Simulation summary

When BaCa2ScTi2O9 (P-3m1) is calculated with r2SCAN (remark: doubtful: the cell and its end members may not have kept one structure), the ΔH_mix relative to Ba3ScTi2O9 (P-3m1) and Ca3ScTi2O9 (P-3m1) is 12.17 meV/atom.